DFT results

Ir2Zn2B(100) in P4/mbm, d_slab = 8.5 Å / DFT (r2SCAN) (remark: doubtful) / D(E) averaged from about 0.2 eV below to about 0.2 eV above EF 0.391 states/eV per atom
IrRh2In4 in R-3m, (10-11) surface, 11.5 Å film / DFT (r2SCAN) / D(E) averaged from about 0.2 eV below to about 0.2 eV above EF 0.576 states/eV per atom
Y2ZnSn(010) in P21/m, d_slab = 8.4 Å / DFT (PBEsol) / D(E) averaged from about 0.2 eV below to about 0.2 eV above EF 0.996 states/eV per atom
PdWP2(11-20) in P63/mmc, d_slab = 8.5 Å / vdW-DF3-opt2 / D(E) averaged from about 0.2 eV below to about 0.2 eV above EF 0.486 states/eV per atom
Ag7Cu2(100) in C2/m, d_slab = 8.6 Å / DFT (PBEsol) / D(E) averaged from about 0.2 eV below to about 0.2 eV above EF 0.282 states/eV per atom
RuCo3(11-20) in P-6m2, d_slab = 5.1 Å / DFT (PBEsol) / D(E) averaged from about 0.2 eV below to about 0.2 eV above EF 1.370 states/eV per atom / spin polarization ratio near the Fermi energy -31.02 % / largest single-site spin moment (m_max) 1.892 μB
RuCoNiAl in I-4m2, (100) surface, 3.6 Å film / DFT (PBEsol) / D(E) averaged from about 0.2 eV below to about 0.2 eV above EF 1.174 states/eV per atom / spin polarization ratio near the Fermi energy -21.01 % / largest single-site spin moment (m_max) 1.468 μB
Nb6CN2 in P-31m, (10-10) surface, 18.4 Å film / hybrid DFT (HSE06) / D(E) averaged from about 0.2 eV below to about 0.2 eV above EF 0.439 states/eV per atom
SnSeTe in C2/m, (100) surface, 11.6 Å film / DFT (LDA) / D(E) averaged from about 0.2 eV below to about 0.2 eV above EF 0.290 states/eV per atom
La4Pd2Ag5(001) in P2/m, d_slab = 8.9 Å / r2SCAN+SOC / D(E) averaged from about 0.2 eV below to about 0.2 eV above EF 0.745 states/eV per atom
Hf2TaIr(110) in P4/mmm, d_slab = 6.9 Å / SCAN+rVV10 (remark: doubtful) / D(E) averaged from about 0.2 eV below to about 0.2 eV above EF 1.136 states/eV per atom
LaCu3Ge2(10-10) in P63/mmc, d_slab = 7.1 Å / hybrid DFT (HSE06) / D(E) averaged from about 0.2 eV below to about 0.2 eV above EF 0.400 states/eV per atom
YCuBC(100) in P4/nmm, d_slab = 8.9 Å / DFT (LDA) / D(E) averaged from about 0.2 eV below to about 0.2 eV above EF 0.355 states/eV per atom
Ir2Pt, (010) surface slab, thickness ≈ 12 Å / DFT (r2SCAN) / D(E) averaged from about 0.2 eV below to about 0.2 eV above EF 1.036 states/eV per atom
ScInAl(11-20) in P-6m2, d_slab = 7.0 Å / r2SCAN+D3(BJ) (remark: doubtful) / D(E) averaged from about 0.2 eV below to about 0.2 eV above EF 0.662 states/eV per atom
BaRhPtIn2 in P4/nmm / DFT (r2SCAN) / D(E) averaged from about 0.2 eV below to about 0.2 eV above EF 0.448 states/eV per atom
V3C2 in Cmcm / hybrid DFT (HSE06) / D(E) averaged from about 0.2 eV below to about 0.2 eV above EF 0.325 states/eV per atom
SrPdSb in I41md, (100) surface, 4.5 Å film / TASK (remark: doubtful) / D(E) averaged from about 0.2 eV below to about 0.2 eV above EF 0.417 states/eV per atom
Ga2S2Te in R-3m, two-dimensional (2D) nanosheet, 1L nanosheet / r2SCAN+D3(BJ) / D(E) averaged from about 0.2 eV below to about 0.2 eV above EF 0.216 states/eV per atom
MnFe2Ni2(110) in P4/mmm, d_slab = 6.9 Å / DFT (r2SCAN) / D(E) averaged from about 0.2 eV below to about 0.2 eV above EF 0.657 states/eV per atom / spin polarization ratio near the Fermi energy -49.11 % / largest single-site spin moment (m_max) 4.195 μB
Mo5Pt4 in I4/mmm / HISS / D(E) averaged from about 0.2 eV below to about 0.2 eV above EF 0.568 states/eV per atom
Pt2NiSi4(11-20) in R-3m, d_slab = 7.5 Å / hybrid DFT (HSE06) / D(E) averaged from about 0.2 eV below to about 0.2 eV above EF 0.299 states/eV per atom
CaPtAl2(11-20) in R3m, d_slab = 4.3 Å / hybrid DFT (HSE06) (remark: doubtful) / D(E) averaged from about 0.2 eV below to about 0.2 eV above EF 0.391 states/eV per atom
Hf2TiTe6 in C2/m / HSE06+D3(BJ) / D(E) averaged from about 0.2 eV below to about 0.2 eV above EF 0.180 states/eV per atom
CaMg5Cu2(010) in Immm, d_slab = 8.2 Å / DFT (PBEsol) (remark: doubtful) / D(E) averaged from about 0.2 eV below to about 0.2 eV above EF 0.553 states/eV per atom
Ca8Mg2Rh(001) in C2/m, d_slab = 6.7 Å / hybrid DFT (HSE06) / D(E) averaged from about 0.2 eV below to about 0.2 eV above EF 0.768 states/eV per atom
CrRh2Te4 in C2/m, (001) surface, 11.8 Å film / HISS / D(E) averaged from about 0.2 eV below to about 0.2 eV above EF 0.258 states/eV per atom / spin polarization ratio near the Fermi energy 31.99 % / largest single-site spin moment (m_max) 3.566 μB
CaMg2Ir(100) in Cmcm, d_slab = 10.6 Å / DFT (r2SCAN) (remark: doubtful) / D(E) averaged from about 0.2 eV below to about 0.2 eV above EF 0.480 states/eV per atom
Zr4Zn2S in C2/m, (100) surface, 13.3 Å film / vdW-DF3-opt2 / D(E) averaged from about 0.2 eV below to about 0.2 eV above EF 1.180 states/eV per atom
YZrAs(100) in I4/mmm, d_slab = 8.1 Å / r2SCAN+D3(BJ) / D(E) averaged from about 0.2 eV below to about 0.2 eV above EF 0.959 states/eV per atom
ZrNbRu2 in Fm-3m / DFT (r2SCAN) / D(E) averaged from about 0.2 eV below to about 0.2 eV above EF 0.848 states/eV per atom / avg. Fermi velocity vF 3.691 10⁵ m/s
MnNi3Ga, (110) surface slab, around 8 Å in thickness, indices relative to the ordered structure's axes / DFT (PBEsol) / D(E) averaged from about 0.2 eV below to about 0.2 eV above EF 0.888 states/eV per atom / spin polarization ratio near the Fermi energy -6.98 % / largest single-site spin moment (m_max) 3.489 μB